Simulation summary

Y3IrAg2(10-10) slab (space group P-3m1), 12.8-Å-thick slab by PBEsol => surface energy per unit area 1.20 J m⁻²
BaAg2GeS4(010) slab (space group I222), 10.3-Å-thick slab by rSCAN (remark: doubtful: it includes the strain energy of another functional's geometry) => surface energy per unit area 0.33 J m⁻²
AgCuNiSn(010) slab (space group P2_1/m), 4.3-Å-thick slab by HSE06 (remark: doubtful: it includes the strain energy of another functional's geometry) => surface energy per unit area 0.95 J m⁻²
LaVN2(10-10) slab (space group P3_121), 6.4-Å-thick slab by PBEsol => surface energy per unit area 1.64 J m⁻²
KTlCdSnTe4(001) slab (space group I222), 12.7-Å-thick slab by PET-MAD-S 1.6 (machine-learned potential) => surface energy per unit area 0.18 J m⁻²
MnFeNi2(11-20) slab (space group R3m), 4.9-Å-thick slab by HSE06 (remark: doubtful: it includes the strain energy of another functional's geometry) => surface energy per unit area 1.11 J m⁻²
Ag4SbSe4(110) slab (space group C2/m), 7.4-Å-thick slab by HSE06 (remark: doubtful: it includes the strain energy of another functional's geometry) => surface energy per unit area 0.22 J m⁻²
TaNiB(001) slab (space group Cmcm), 9.1-Å-thick slab by PBEsol => surface energy per unit area 3.46 J m⁻²
RuNi4Al5(110) slab (space group C2/m), 7.7-Å-thick slab by r2SCAN => surface energy per unit area 2.04 J m⁻²
CaCo2Si2N(100) slab (space group I4/mmm), 3.7-Å-thick slab by HSE06 (remark: doubtful: it includes the strain energy of another functional's geometry) => surface energy per unit area 1.42 J m⁻²
Pd4Cu3Ga2 (space group P-3m1), (10-10) surface, 14.5 Å film by r2SCAN => surface energy per unit area 1.62 J m⁻²
ZrNiSi (space group P63mc), (11-20) surface, 8.0 Å film by HSE12s (remark: doubtful: it includes the strain energy of another functional's geometry) => surface energy per unit area 2.44 J m⁻²
Zr4Zn3Al(110) slab (space group P4/mmm), 4.3-Å-thick slab by r2SCAN => surface energy per unit area 1.71 J m⁻²
Na2TlPS4(100) slab (space group I-42m), 10.6-Å-thick slab by LDA (remark: doubtful: it includes the strain energy of another functional's geometry) => surface energy per unit area 0.37 J m⁻²
CuGeP2(110) slab (space group I-42d), 7.5-Å-thick slab by PBEsol => surface energy per unit area 0.90 J m⁻²
Y3CuZn2 (space group P4/mmm), (101) surface, 9.9 Å film by SG4 (remark: doubtful: it includes the strain energy of another functional's geometry) => surface energy per unit area 1.43 J m⁻²
TiNiAl2(001) slab (space group Cmcm), 15.6-Å-thick slab by MACE-MPA-0 (machine-learned potential) => surface energy per unit area 1.91 J m⁻²
columbite-type tin(IV) oxide(110) slab, 7.3-Å-thick slab by r2SCAN => surface energy per unit area 1.43 J m⁻²
LaTeO4F(010) slab (space group C2/m), 7.6-Å-thick slab by r2SCAN => surface energy per unit area 0.37 J m⁻²
ScAgSe2(001) slab (space group P2_12_12_1), 19.6-Å-thick slab by HSE12s (remark: doubtful: it includes the strain energy of another functional's geometry) => surface energy per unit area 0.44 J m⁻²
Pd2AuZn (space group Fm-3m), (110) surface, 6.6 Å film by r2SCAN => surface energy per unit area 1.26 J m⁻²
SrAu2ZnSn (space group I-4m2), (100) surface, 11.0 Å film by SG4 (remark: doubtful: it includes the strain energy of another functional's geometry) => surface energy per unit area 0.86 J m⁻²
RbScGeBr6(11-20) slab (space group P312), 10.5-Å-thick slab by PET-MAD-S 1.6+D3(BJ) (machine-learned potential) => surface energy per unit area 0.24 J m⁻²
ScPt4Al3 (space group R-3m), (11-20) surface, 6.4 Å film by HSE06 (remark: doubtful: it includes the strain energy of another functional's geometry) => surface energy per unit area 1.59 J m⁻²